Calculated properties

Q: What does r2SCAN give for the (100) facet of Mg<sub>2</sub>TaN<sub>3</sub> [C2/c, No. 15] (MgN termination above TaN)?
A: The γ<sub>surf</sub> is 1.9 J/m2.

Task: estimate the r2SCAN result for the (10-1) surface of RbCrO3Cl [P21/c] (ending in Cl over half a plane of O and CrO).
Answer: γ<sub>surf</sub> 0.1 J/m2

Task: estimate the r2SCAN result for the (0001) facet of ilmenite-type calcium metastannate (Ca termination above 3 O).
Answer: γ<sub>surf</sub> 0.9 J/m2

Task: estimate the r2SCAN result for the (100) facet of GaO (gallium(II) oxide) [P4<sub>1</sub>2<sub>1</sub>2, No. 92] (GaO termination above Ga).
Answer: γ<sub>surf</sub> 1.0 J/m2

Task: estimate the r2SCAN result for the (10-1) facet of K<sub>4</sub>Ti<sub>3</sub>S<sub>14</sub> [C2/c, No. 15] (S termination above K).
Answer: γ<sub>surf</sub> 0.2 J/m2

Q: What does r2SCAN give for the (110) facet of L12 LiAl<sub>3</sub> (a half layer of Al termination above LiAl)?
A: The γ<sub>surf</sub> is 0.9 J/m2.

Task: estimate the r2SCAN result for the (100) facet of YPdAu<sub>2</sub> [Pmmn, No. 59] (YPdAu<sub>2</sub> termination above YPdAu<sub>2</sub>).
Answer: γ<sub>surf</sub> 1.1 J/m2

Task: estimate the r2SCAN result for the (010) facet of K<sub>2</sub>SrIn<sub>7</sub> [Cmcm, No. 63] (K<sub>2</sub>Sr termination above 2 In).
Answer: γ<sub>surf</sub> 0.4 J/m2

Q: What does r2SCAN give for the (120) facet of LiB<sub>6</sub>C [Amm2, No. 38] (LiB termination above 2 B)?
A: The γ<sub>surf</sub> is 3.2 J/m2.

Q: What does r2SCAN give for the (011) facet of Y<sub>2</sub>AlSi<sub>2</sub> [Immm, No. 71] (YSi termination above Al)?
A: The γ<sub>surf</sub> is 1.2 J/m2.

Q: What does r2SCAN give for the (101) facet of YIrAl [Pnma, No. 62] (YIr termination above Y)?
A: The γ<sub>surf</sub> is 1.4 J/m2.

Q: What does r2SCAN give for the (010) facet of RuPS [P2<sub>1</sub>/c, No. 14] (PS termination above 2 Ru)?
A: The γ<sub>surf</sub> is 1.4 J/m2.